DFT-PBEsol predicts that orthorhombic strontium orthostannate (space group Pbam) has a volume per atom of 14.6 Å^3/atom.